crystal  space group  system  method  remark  result
the reaction Al(CH3)2Cl* + ZrF4* → Al(CH3)2ClF* + ZrF3* on Al-terminated D023-ZrAl3(110)  -  -  RPBE//rev-vdW-DF2  this method puts whole depositions too far uphill  ΔE_r (each adsorbed species calculated separately) 0.18 eV
amorphous indium gallium oxide with an atomic In:Ga ratio of 2:1  -  In atom (bonded to 6 O at 2.16 to 2.31 Å), quenched, defect-free, sample ID 8  LAK on r2SCAN geometries  such values missed their lab check, which had only other elements; a learned potential made the glass  ¹¹⁵In C_Q 212 MHz
the reaction SiCl3F* → SiCl2F* + Cl* on Si/Ti-terminated C54-TiSi2(131) (axes a < b < c)  -  -  harmonic transition-state theory on RPBE//rev-vdW-DF2  -  300 °C reverse rate constant per site at unit coverages, log10(k/s⁻¹) -9.2; base-10 logarithm of the reactive sticking coefficient at 300 °C -8.3
SiH(NMe2)3 adsorbed on a free monolayer of WS2  -  molecular adsorption, coverage 0.72 nm⁻²  r2SCAN+rVV10  -  Q_Bader(adsorbate), net 0.01 e; adsorption-induced vacuum level shift -0.30 eV
NTa  P-6m2, no. 187  vacancy-assisted sodium migration, substitutional on the Ta site, paired with a Ta vacancy, chemical potentials limited by the elemental phases or spontaneous vacancy formation, competing compounds neglected  RPBE on r2SCAN geometries  the same calculation in r2SCAN missed its lab check; a structure wasn't relaxed in its final electronic state; diffusion in real samples may be far faster  Q with thermal equilibrium vacancies (Ta-rich limit) 5.29 eV; Q with thermal equilibrium vacancies (N-rich limit) 3.40 eV
N2O(ads) → NO(ads) + N(ads) on acetylacetonate-covered Ir(111) (3.1 ligands/nm²)  -  1.61 nm² cell, acac: acetylacetonate  harmonic transition-state theory on optB88-vdW//rev-vdW-DF2  the same calculation in rev-vdW-DF2 missed its lab check on clean surfaces' barriers; an adsorbed state may be short-lived; the layer has a lower arrangement that the search missed; the barrier may be far too high, as the path may not begin at the reactant's lowest pose; the search may have missed a lower arrangement of the layer  log10 k_f(200 °C) in s⁻¹ 3.5; log10 k_f(300 °C) in s⁻¹ 5.2; log10 k_f(400 °C) in s⁻¹ 6.4
monolayer MgCl2 on monolayer HfS2 (parallel, AbC AbC → AbC BcA sliding)  -  site letters run upward, cations lowercase and anions uppercase, layers constrained to equal in-plane lattice constants  optB86b-vdW  not checked against measurements  lattice parameter 3.617 Å; change in the vacuum-to-vacuum electric potential difference, top minus bottom -38.3 mV; 2D switchable OOP polarization (half the absolute change in dipole moment per area) 0.170 pC/m; peak sliding shear stress from the AbC AbC stacking configuration 294 MPa
clean (100)-oriented TiN surface  -  surface Ti atom (bonded to 5 N, and to Cl of the adsorbate; level with the adsorbate-free surface's top heavy atom; one of 4 alike) beside intact adsorbed WCl5, adsorbate coverage of 0.86 per nm²  r2SCAN ΔSCF on r2SCAN+rVV10 geometries  its lab check passed, but had no case like this  Ti 2p3/2 relative binding energy (substrate line set to zero) 0.21 eV; initial-state contribution to the Ti 2p3/2 core-level shift relative to the substrate peak 0.36 eV; ΔBE_final(Ti 2p3/2) vs. substrate peak -0.15 eV